Calculations on the aqueous cleavage of the Si-O bond of Si(OH)2-O in the ring Si(OH)2O(Si(OH)2O)3 (a cluster model of SiO2) by HF2⁻ (3 additional explicit waters, etchant concentration 1 mol/L, associative mechanism, alternative to the lowest-energy path located) with ωB97M-V/C-PCM//B3LYP-D4 (remark: this method missed its lab check) yield a Gibbs energy barrier at 25 °C (largest rise from the reactants or any minimum reached first) of 53.6 kJ/mol.
Calculations on neutral hydrolysis of the Si–C bond of the SiC or SiCO model cluster Si(OH)₃-CH₂SiH₃ in water (4 additional explicit water molecules, pure water, associative mechanism) with r2SCAN-D4/SMD//B3LYP-D4 (remark: this method missed its lab check) yield a Gibbs energy barrier at 25 °C (largest rise from the reactants or any minimum reached first) of 163.7 kJ/mol and a log10 of the Eyring rate per bond in s⁻¹ (25 °C, in pure water) of -15.9.
Calculations on aqueous-phase Si–C scission by F⁻ in the Si(OH)F₂-CH₂SiH₃ cluster model of SiC or SiCO (extra explicit waters: 3, etchant: 1 M, mechanism: associative) with ωB97M-V/C-PCM//B3LYP-D4 (remark: this method missed its lab check) yield a Gibbs energy barrier at 25 °C (largest rise from the reactants or any minimum reached first) of 131.6 kJ/mol and a log10 of the Eyring rate per bond in s⁻¹ (25 °C, 1 mol/L of etchant) of -10.3.
Calculations on the aqueous oxidation of the Ge-Ge bond of Ge(GeH3)(SiH3)(OH)-GeH3 (a cluster model of SiGe) by HO2⁻ (3 addl. explicit H2O, 1 M etchant, alt. path (not lowest found), stepwise oxidation) with PBE0-D3(BJ)/SMD//B3LYP-D4 (remark: this method missed its lab check; rough, as a constrained structure stands in for a saddle; ωB97M-V's barriers for Ge and SiGe are far above those from measured etch rates) yield a Gibbs energy barrier at 25 °C (largest rise from the reactants or any minimum reached first) of 73.2 kJ/mol.
Calculations on the aqueous cleavage of the Si-O bond of Si(OH)-O at a corner of the cube Si8O12, whose other corners bear H (a cluster model of SiO2) by F⁻ (3 further explicit waters, etchant at 1 mol/L, associative path) with ωB97M-V/C-PCM//B3LYP-D4 (remark: this method missed its lab check; B3LYP-D4 and ωB97M-V disagree, so the saddle may be misplaced) yield a Gibbs energy barrier at 25 °C (largest rise from the reactants or any minimum reached first) of 122.5 kJ/mol and a log10 of the Eyring rate per bond in s⁻¹ (25 °C, 1 mol/L of etchant) of -8.7.
Calculations on the aqueous oxidation of the In-P bond of InCl2(H2O)-PH2 (a cluster model of InP) by H2O2 (3 further explicit waters, etchant at 1 mol/L, an alternative to the lowest path found, multistep oxidation) with LC-ωPBE-D3(BJ)/SMD//B3LYP-D4 (remark: this method missed its lab check; the metal has fewer neighbors than in many solids, so may react far more easily than its film; the metal may hold too few waters; ωB97M-V's barriers on metals are below measured ones) yield a Gibbs energy barrier at 25 °C (largest rise from the reactants or any minimum reached first) of 136.3 kJ/mol.
With r2SCAN-D4/SMD//B3LYP-D4, we obtain for B–O bond scission by NH₃(aq) in the B(OH)₂-OSi(OH)₃ cluster model of borosilicate glass (3 additional explicit waters, etchant concentration 1 mol/L, associative mechanism, alternative to the lowest-energy path located) (remark: this method missed its lab check) a Gibbs energy barrier at 25 °C (largest rise from the reactants or any minimum reached first) of 91.6 kJ/mol.
With r2SCAN-D4/SMD//B3LYP-D4, we obtain for aqueous-phase scission of the silicon–oxygen bond in SiF₃-OSiH₃ (a molecular model for SiO₂) by H₃PO₄ (extra explicit waters: 3, etchant: 1 M, mechanism: associative) (remark: this method missed its lab check) a Gibbs energy barrier at 25 °C (largest rise from the reactants or any minimum reached first) of 42.1 kJ/mol and a log10 of the Eyring rate per bond in s⁻¹ (25 °C, 1 mol/L of etchant) of 5.4.
Calculations on H₃PO₄-induced Si–H bond breaking in the silicon model cluster Si(SiH₃)₃–H in water (with 3 extra water molecules treated explicitly, 1 mol L⁻¹ etchant, direct pathway involving no adduct) with ωB97M-V/SMD//B3LYP-D4 (remark: this method missed its lab check) yield a Gibbs energy barrier at 25 °C (largest rise from the reactants or any minimum reached first) of 117.6 kJ/mol, a log10 of the Eyring rate per bond in s⁻¹ (25 °C, 1 mol/L of etchant) of -7.8 and a log10 of the second-order Eyring rate constant per bond in L mol⁻¹ s⁻¹ (25 °C, dilute limit) of -7.8.
Calculations on acid hydrolysis of the Si–N bond in the SiCN cluster model Si(OH)₃-NHSi(CH₃)₃ by aqueous H₃O⁺ (extra explicit waters: 3, etchant: 1 M, mechanism: associative) with LC-ωPBE-D3(BJ)/SMD//B3LYP-D4 (remark: this method missed its lab check; ωB97M-V's Si-N barriers are far below those from measured etch rates) yield a Gibbs energy barrier at 25 °C (largest rise from the reactants or any minimum reached first) of 41.5 kJ/mol and a log10 of the Eyring rate per bond in s⁻¹ (25 °C, 1 mol/L of etchant) of 5.5.
With PBE0-D3(BJ)/SMD//B3LYP-D4, we obtain for the aqueous oxidation of the Si-H bond of Si(OSiH3)(SiH3)(OH)-H (a cluster model of silicon with oxygen) by peracetic acid (stepwise oxidation mechanism, 3 additional explicit waters, etchant concentration 1 mol/L) (remark: this method missed its lab check) a Gibbs energy barrier at 25 °C (largest rise from the reactants or any minimum reached first) of 80.1 kJ/mol and a log10 of the Eyring rate per bond in s⁻¹ (25 °C, 1 mol/L of etchant) of -1.2.
Calculations on aqueous-phase scission of the germanium–oxygen bond in GeF₃-OGe(OH)₃ (a molecular model for GeO₂) by H₃PO₄ (extra explicit waters: 3, etchant: 1 M, mechanism: associative) with PBE0-D3(BJ)/SMD//B3LYP-D4 (remark: this method missed its lab check) yield a Gibbs energy barrier at 25 °C (largest rise from the reactants or any minimum reached first) of 46.0 kJ/mol and a log10 of the Eyring rate per bond in s⁻¹ (25 °C, 1 mol/L of etchant) of 4.7.
With ωB97M-V/C-PCM//B3LYP-D4, we obtain for aqueous-phase scission of the hafnium–oxygen bond in Hf(OH)₂F-OHf(OH)₃ (a molecular model for HfO₂) by HCl (3 extra explicit H2O, [preassociated etchant] = 1 M, via initial coordination of the entering group to the metal) (remark: this method missed its lab check; the metal has fewer neighbors than in many solids, so may react far more easily than its film; the metal may hold too few waters; ωB97M-V's barriers on metals are below measured ones; forms with a further bridge, which can be much lower, were left out) a Gibbs energy barrier at 25 °C (largest rise from the reactants or any minimum reached first) of 69.3 kJ/mol and a log10 of the Eyring rate per bond in s⁻¹ (25 °C, 1 mol/L of preassociated etchant) of 0.7.
Calculations on the Si(SiH₃)(OH)₂-SiH₃ + CH3CO3H reaction (aqueous Si-Si oxidation, cluster model of Si) (3 addl. explicit H2O, 1 M etchant, alt. path (not lowest found), stepwise oxidation) with LC-ωPBE-D3(BJ)/SMD//B3LYP-D4 (remark: this method missed its lab check; rough, as a constrained structure stands in for a saddle) yield a Gibbs energy barrier at 25 °C (largest rise from the reactants or any minimum reached first) of 95.6 kJ/mol.
Calculations on the aqueous cleavage of the Si-C bond of SiF3-CH3 (a cluster model of a low-k organosilicate) by OH⁻ (3 further explicit waters, etchant at 1 mol/L, associative path) with ωB97M-V/SMD//B3LYP-D4 (remark: this method missed its lab check) yield a Gibbs energy barrier at 25 °C (largest rise from the reactants or any minimum reached first) of 140.0 kJ/mol, a log10 of the Eyring rate per bond in s⁻¹ (25 °C, 1 mol/L of etchant) of -11.7 and a log10 of the second-order Eyring rate constant per bond in L mol⁻¹ s⁻¹ (25 °C, dilute limit) of -3.5.
Calculations on the aqueous cleavage of the Si-C bond of Si(OH)F2-CH2SiH3 (a cluster model of SiC or SiCO) by OH⁻ (3 further explicit waters, etchant at 1 mol/L, associative path) with ωB97M-V/C-PCM//B3LYP-D4 (remark: this method missed its lab check) yield a Gibbs energy barrier at 25 °C (largest rise from the reactants or any minimum reached first) of 123.1 kJ/mol and a log10 of the Eyring rate per bond in s⁻¹ (25 °C, 1 mol/L of etchant) of -8.8.
Calculations on the aqueous cleavage of the Si-N bond of Si(OH)3-NHCH3 (a cluster model of SiCN) by HF (3 further explicit waters, etchant at 1 mol/L, associative path) with DLPNO-CCSD(T)/CBS//B3LYP-D4 plus ωB97M-V/SMD solvation (remark: this method missed its lab check; ωB97M-V's Si-N barriers are far below those from measured etch rates) yield a Gibbs energy barrier at 25 °C (largest rise from the reactants or any minimum reached first) of 21.0 kJ/mol and a log10 of the Eyring rate per bond in s⁻¹ (25 °C, 1 mol/L of etchant) of 9.1.
Calculations on the aqueous cleavage of the Si-H bond of Si(SiH3)3-H (a cluster model of silicon) by HO2⁻ (keeping its O-O bond) (extra explicit waters: 3, etchant: 1 M, mechanism: associative) with PBE0-D3(BJ)/SMD//B3LYP-D4 (remark: this method missed its lab check) yield a Gibbs energy barrier at 25 °C (largest rise from the reactants or any minimum reached first) of 74.5 kJ/mol and a log10 of the Eyring rate per bond in s⁻¹ (25 °C, 1 mol/L of etchant) of -0.3.
With ωB97M-V/SMD//B3LYP-D4, we obtain for cleavage of the Si–O bond by the oxygen atom of NH₂OH in a Si(OH)₃-OSiH₃ cluster representing SiO₂ in water (extra explicit waters: 3, etchant: 1 M, mechanism: associative) (remark: this method missed its lab check) a Gibbs energy barrier at 25 °C (largest rise from the reactants or any minimum reached first) of 86.7 kJ/mol, a log10 of the Eyring rate per bond in s⁻¹ (25 °C, 1 mol/L of etchant) of -2.4 and a log10 of the second-order Eyring rate constant per bond in L mol⁻¹ s⁻¹ (25 °C, dilute limit) of -2.4.
With ωB97M-V/SMD//B3LYP-D4, we obtain for aqueous-phase scission of the indium–oxygen bond in In(OH)F(H₂O)-OIn(OH)₂(H₂O) (a molecular model for In₂O₃) by HCl (3 extra explicit H2O, [preassociated etchant] = 1 M, via initial coordination of the entering group to the metal) (remark: this method missed its lab check; the metal has fewer neighbors than in many solids, so may react far more easily than its film; the metal may hold too few waters; ωB97M-V's barriers on metals are below measured ones; forms with a further bridge, which can be much lower, were left out) a Gibbs energy barrier at 25 °C (largest rise from the reactants or any minimum reached first) of 45.0 kJ/mol and a log10 of the Eyring rate per bond in s⁻¹ (25 °C, 1 mol/L of preassociated etchant) of 4.9.
Calculations on aqueous-phase scission of the silicon–tin bond in SiH₃-SnH₃ (a molecular model for SiGeSn) by HF (extra explicit waters: 3, etchant: 1 M, mechanism: associative) with ωB97M-V/SMD//B3LYP-D4 (remark: this method missed its lab check; rough, as its top isn't a saddle) yield a Gibbs energy barrier at 25 °C (largest rise from the reactants or any minimum reached first) of 78.0 kJ/mol, a log10 of the Eyring rate per bond in s⁻¹ (25 °C, 1 mol/L of etchant) of -0.9 and a log10 of the second-order Eyring rate constant per bond in L mol⁻¹ s⁻¹ (25 °C, dilute limit) of -0.9.
Calculations on the H₃PO₄-assisted Si(NH₂)(OH)₂-NHSiH₃ + H2O reaction (aqueous Si–N cleavage, silicon nitride cluster model) (extra explicit waters: 3, etchant: 1 M, mechanism: associative) with LC-ωPBE-D3(BJ)/SMD//B3LYP-D4 (remark: this method missed its lab check; probably overstates the barrier, as another protonated group would leave first; ωB97M-V's Si-N barriers are far below those from measured etch rates) yield a Gibbs energy barrier at 25 °C (largest rise from the reactants or any minimum reached first, even off the path) of 52.6 kJ/mol and a log10 of the Eyring rate per bond in s⁻¹ (25 °C, 1 mol/L of etchant) of 3.6.
Calculations on the aqueous oxidation of the Ge-Ge bond of Ge(GeH3)(SiH3)(OH)-GeH3 (a cluster model of SiGe) by peracetic acid (3 extra explicit waters, c(etchant) = 1 mol/L, oxidation in one step) with PBE0-D3(BJ)/SMD//B3LYP-D4 (remark: this method missed its lab check; B3LYP-D4 and ωB97M-V disagree, so the saddle may be misplaced; ωB97M-V's barriers for Ge and SiGe are far above those from measured etch rates) yield a Gibbs energy barrier at 25 °C (largest rise from the reactants or any minimum reached first) of 114.2 kJ/mol and a log10 of the Eyring rate per bond in s⁻¹ (25 °C, 1 mol/L of etchant) of -7.2.
With PBE0-D3(BJ)/SMD//B3LYP-D4, we obtain for Si-H bond cleavage in Si(GeH₃)(OH)₂-H (SiGe cluster model) by aqueous HF (3 additional explicit waters, etchant concentration 1 mol/L, associative mechanism, alternative to the lowest-energy path located) (remark: this method missed its lab check; a structure keeps a stray imaginary mode) a Gibbs energy barrier at 25 °C (largest rise from the reactants or any minimum reached first) of 65.9 kJ/mol.
With ωB97M-V/C-PCM//B3LYP-D4, we obtain for the aqueous cleavage of the In-O bond of In(OH)2(H2O)-OSn(OH)3 (a cluster model of an oxide of In, Ga, Zn or Sn, such as IGZO or ITO) by F⁻ (3 further explicit waters, etchant at 1 mol/L, a path on which the metal first binds the new group) (remark: this method missed its lab check; the metal has fewer neighbors than in many solids, so may react far more easily than its film; the metal may hold too few waters; ωB97M-V's barriers on metals are below measured ones; forms with a further bridge, which can be much lower, were left out) a Gibbs energy barrier at 25 °C (largest rise from the reactants or any minimum reached first) of 35.0 kJ/mol and a log10 of the Eyring rate per bond in s⁻¹ (25 °C, 1 mol/L of etchant) of 6.7.
With LC-ωPBE-D3(BJ)/SMD//B3LYP-D4, we obtain for Zr–N bond cleavage in Zr(OH)₃-NHZr(OH)₃ (a cluster model of an oxidized zirconium nitride surface) by HF in aqueous solution (3 extra explicit H2O, [etchant] = 1 M, incoming ligand coordinates to the metal first) (remark: this method missed its lab check; rough, as its top isn't a saddle; the metal has fewer neighbors than in many solids, so may react far more easily than its film; the metal may hold too few waters; ωB97M-V's barriers on metals are below measured ones; forms with a further bridge, which can be much lower, were left out) a Gibbs energy barrier at 25 °C (largest rise from the reactants or any minimum reached first) of 51.6 kJ/mol and a log10 of the Eyring rate per bond in s⁻¹ (25 °C, 1 mol/L of etchant) of 3.7.
Calculations on HF-induced Si–H bond breaking in the silicon model cluster Si(SiH₃)(OH)₂–H in water (extra explicit waters: 3, etchant: 1 M, mechanism: associative) with ωB97M-V/C-PCM//B3LYP-D4 (remark: this method missed its lab check) yield a Gibbs energy barrier at 25 °C (largest rise from the reactants or any minimum reached first) of 66.1 kJ/mol and a log10 of the Eyring rate per bond in s⁻¹ (25 °C, 1 mol/L of etchant) of 1.2.
Calculations on the aqueous cleavage of the Si-O bond of Si(OSiH3)2(OH)-OH (a cluster model of SiO2) by HF (3 further explicit waters, etchant at 1 mol/L, associative path) with PBE0-D3(BJ)/SMD//B3LYP-D4 (remark: this method missed its lab check) yield a Gibbs energy barrier at 25 °C (largest rise from the reactants or any minimum reached first) of 57.4 kJ/mol and a log10 of the Eyring rate per bond in s⁻¹ (25 °C, 1 mol/L of etchant) of 2.7.
With ωB97M-V/SMD//B3LYP-D4, we obtain for the Si–N bond-breaking reaction of Si(NH₂)₂(OH)-NHSiH₃ (a cluster representing silicon nitride) with HF and H₃PO₄ in water (microsolvated by 3 additional H2O, c(preassociated etchant) = 1 mol/L, associative path) (remark: this method missed its lab check; the vibrations don't confirm a saddle; probably overstates the barrier, as another protonated group would leave first; ωB97M-V's Si-N barriers are far below those from measured etch rates) a Gibbs energy barrier at 25 °C (largest rise from the reactants or any minimum reached first, even off the path) of 69.5 kJ/mol and a log10 of the Eyring rate per bond in s⁻¹ (25 °C, 1 mol/L of preassociated etchant) of 0.6.
With ωB97M-V/SMD//B3LYP-D4, we obtain for the NH₃-assisted Si(OH)₃-N(SiH₃)₂ + H2O reaction (aqueous Si–N cleavage, silicon nitride cluster model) (3 additional explicit waters, etchant concentration 1 mol/L, associative mechanism, alternative to the lowest-energy path located) (remark: this method missed its lab check; ωB97M-V's Si-N barriers are far below those from measured etch rates) a Gibbs energy barrier at 25 °C (largest rise from the reactants or any minimum reached first) of 77.6 kJ/mol.
With PBE0-D3(BJ)/SMD//B3LYP-D4, we obtain for Si–N scission by H2O (aq, H₃PO₄-assisted) at corner Si(OH)-NH of cage Si₄(NH)₆ (Si3N4 cluster model, H at other corners) (extra explicit waters: 3, etchant: 1 M, mechanism: associative) (remark: this method missed its lab check; ωB97M-V's Si-N barriers are far below those from measured etch rates) a Gibbs energy barrier at 25 °C (largest rise from the reactants or any minimum reached first) of 54.2 kJ/mol and a log10 of the Eyring rate per bond in s⁻¹ (25 °C, 1 mol/L of etchant) of 3.3.
With ωB97M-V/C-PCM//B3LYP-D4, we obtain for the breaking of the Si–H bond in SiHF₂-H by aqueous OH⁻ (extra explicit waters: 3, etchant: 1 M, mechanism: associative) (remark: this method missed its lab check; another path, with a much lower barrier, may be taken instead) a Gibbs energy barrier at 25 °C (largest rise from the reactants or any minimum reached first) of 76.3 kJ/mol and a log10 of the Eyring rate per bond in s⁻¹ (25 °C, 1 mol/L of etchant) of -0.6.